Computed values

crystal; symmetry; case; method; result
monoclinic W₃Ta₂S₁₀; Cm; -; r2SCAN+D3(BJ); "length of lattice vector a 12.29 Å; unit-cell parameter b 3.239 Å; unit-cell parameter c 14.44 Å; D_calc 7.425 g/cm^3; average nearest-neighbor distance ⟨dNN⟩ 2.414 Å; β (conventional cell) 106.1 degrees"
Sc3FeGa3Sn2; P-62m; (10-10) surface, 18.0 Å film; r²SCAN; specific surface energy 1.04 J m-2